{"formula": "Ba2Si3O6(TeO3)2", "sg": "No. 198", "xc": "hybrid DFT (HSE06)", "computed band gap [eV]": 4.98}
{"formula": "MgInAlS4", "sg": "No. 74", "xc": "evGW0", "computed band gap [eV]": 2.65}
{"formula": "BaGa3AlThN6", "sg": "P1", "xc": "an optimally tuned hybrid with spin-orbit coupling", "computed band gap [eV]": 3.42}
{"formula": "CsRbGa2O4", "sg": "No. 61", "xc": "hybrid DFT (HSE06)", "computed band gap [eV]": 4.97}
{"formula": "Ag2CuAsS4", "sg": "No. 82", "xc": "hybrid DFT (HSE06)", "computed band gap [eV]": 1.55}
{"formula": "Co3Se4", "sg": "No. 12", "xc": "DFT (LDA)", "computed band gap [eV]": 0.00}
{"formula": "V6GaSi", "sg": "No. 200", "xc": "DFT (r2SCAN)", "computed band gap [eV]": 0.00}
{"formula": "PtGa2V2Te7", "sg": "No. 160", "xc": "hybrid DFT (HSE06)", "computed band gap [eV]": 0.86}
{"formula": "MgGaF3", "sg": "No. 160", "xc": "DD-r2SCANH with spin-orbit coupling", "computed band gap [eV]": 6.13}
{"formula": "MgSc6S8", "sg": "No. 225", "xc": "r2SCAN+rVV10", "computed band gap [eV]": 0.00}
{"formula": "Sr3PbSeS3", "sg": "No. 221", "xc": "G0W0 with spin-orbit coupling", "computed band gap [eV]": 1.36}
{"formula": "Sb2TeO8", "sg": "No. 14", "xc": "hybrid DFT (HSE06)", "computed band gap [eV]": 2.46}